Formula, Space group, Case, Theory, Remark, Result
quartz (SiO2), No. 154, "substitutional gallium on the silicon site complexed with the lithium interstitial (Ga(Si)–Li(i)), charge -1, spin 1/2, about C1 symmetry, nucleus: O with 1 Si at 1.57 Å and 1 Ga at 1.88 Å, 1.88 Å from the atom with the most spin", HSE06, "this charge is never the stable one; the sign means little, as η is near 1", quadrupole coupling eQVzz/h of ¹⁷O -3.11 MHz; field-gradient asymmetry η 0.92
α-Al2O3, -, "substitutional calcium on the aluminum site complexed with substitutional silicon on the aluminum site (Ca(Al)–Si(Al)), charge -1, spin 1/2, about C1 symmetry, nucleus: O with 3 Al at 1.79 to 1.91 Å, 2.3 Å from the atom with the most spin", r2SCAN on HSE06 geometries, this charge is never the stable one, quadrupole coupling eQVzz/h of ¹⁷O 2.12 MHz; net spin on the atom (in its Voronoi cell) 0.076 electrons